Simulation summary

hydroxylated wurtzite ZnO(0001) surface with 5.6 OH per nm² in bridge sites, surface Zn atom (bonded to 3 O, and to N of the adsorbate; 1.4 Å below the adsorbate-free surface's top heavy atom) beside intact adsorbed pyridine, coverage 0.92 × 10¹⁴ cm⁻² by r2SCAN+rVV10 (remark: the slab has an unscreened polarization field; a bond of the surface opens) → shortest Zn–O bond 1.93 Å, Zn-O bond length (max) 1.95 Å, Zn–N bond length to the adsorbate 2.12 Å